dissociation of Al(CH3CH(CH3)O)Cl* into AlCl* and CH3CH(CH3)O* on Al-terminated γ-TiAl(110) by rev-vdW-DF2 (remark: this method missed its lab check) -> intrinsic activation energy of the surface step, from the adsorbed reactant 0.61 eV
the aqueous cleavage of the Si-N bond of Si(OH)3-NHBH2 (a cluster model of SiBN) by water (helped by H3PO4), 3 further explicit waters, etchant at 1 mol/L, direct path with no adduct by ωB97M-V/SMD//B3LYP-D4 (remark: this method missed its lab check) -> electronic energy of the pre-reaction complex with respect to the separated reactants -46.5 kJ mol⁻¹, electronic energy of the transition state relative to the separated reactants (Si-O forms and Si-N breaks) 26.7 kJ/mol, electronic energy of the post-reactive complex measured from the reactants at infinite separation -77.8 kJ mol⁻¹
CuAl2 (I4/mcm), migration of the carbon interstitial, fastest direction: [001] by PBEsol + harmonic transition-state theory on rescaled r2SCAN geometries and vibrations (remark: not checked against measurements) -> log10 of the diffusion coefficient in m²/s at 100 °C -15.2, log10 of the diffusion coefficient in m²/s at 400 °C -10.8, log10 of the diffusion coefficient in m²/s at 800 °C -8.8, effective activation energy of diffusivity, −k_B d(ln D)/d(1/T), at 400 °C 0.72 eV, common logarithm of the diffusion frequency factor D₀ in m²/s at 400 °C -5.4
adsorbed NO on Mo(321) by detailed balance with unit sticking on RPBE//rev-vdW-DF2 (remark: the same calculation in rev-vdW-DF2 missed its lab check on binding energies; some starts fell apart, so it may be short-lived) -> log10 of the desorption rate constant in s⁻¹ at 200 °C -13.7, log10 of the desorption rate constant in s⁻¹ at 300 °C -8.4, log10 of the desorption rate constant in s⁻¹ at 400 °C -4.7
amorphous InGaZnO4, Zn atom (bonded to 4 O; 3.45 Å from the defect) at interstitial H (charge -1; as a hydroxyl; nearest metals Ga at 2.6 Å, Zn at 2.6 Å, Zn at 2.7 Å, In at 3.0 Å and Ga at 3.2 Å) by HSE06 on r2SCAN geometries (remark: such values missed their lab check; a learned potential made the glass; it may ionize in a larger cell; metals trap two of the electrons, and in HSE06 such forms are almost never as stable as charge +1; includes a lasting rearrangement of the glass) -> ⁶⁷Zn C_Q 20.4 MHz
*CH3CH2CH3 → *CH3CHCH3 + *H on the Ni/Si-terminated NiSi(111) facet by rev-vdW-DF2 (remark: not checked against measurements) -> surface reaction energy ΔE, each adsorbate in its own cell -0.88 eV
H/Si0.5Ge0.5(100)-(2×1) with two H per dimer, one on each atom, surface Si atom (bonded to Si and 2 Ge, and to Mo of the adsorbate; 0.1 Å below the adsorbate-free surface's top heavy atom) beside the adsorbed product of the step Si-H* + MoO2Cl2 → Si-MoO2Cl* + HCl, 0.82 nm⁻² coverage by r2SCAN ΔSCF on r2SCAN+rVV10 geometries (remark: its lab check passed, but had no case like this; one random arrangement of the alloy; the product may have lower forms) -> Si 2p3/2 binding energy (referenced to the vacuum level of the adsorbate-free surface, calibrated to one measured line) 103.91 eV, Si 2p3/2 CLS relative to the substrate component -0.04 eV, initial-state part of BE(Si 2p3/2) − BE(substrate Si 2p3/2) -0.09 eV, relaxation contribution to the Si 2p3/2 chemical shift with respect to the substrate peak 0.05 eV
CNH2(ads) → NH2(ads) + C(ads) on mixed-terminated (Al/Sc) Al3Sc(111) by r2SCAN+rVV10//rev-vdW-DF2 (remark: the same calculation in rev-vdW-DF2 missed its lab check) -> intrinsic activation energy of the surface step, from the adsorbed reactant 1.23 eV